Simulation summary

Compound & Space group & System & Method & Remark & Highest phonon wavenumber at q = 0 (without LO–TO splitting) [cm-1] \\
\hline
Rh3AsP & I212121 & +2.4% biaxial strain in the (100) plane & HSE06 & without LO-TO splitting & 378 \\
V4In3 & P6/mmm & - & r2SCAN & not the ground state; doubtful; without LO-TO splitting & 397 \\
rhombohedral KRb2TlCl6 & R-3, no. 148 & - & SG4 & without LO-TO splitting & 247 \\
Al$_2$B$_6$Mg & P6/mmm & - & PBEsol & without LO-TO splitting & 966 \\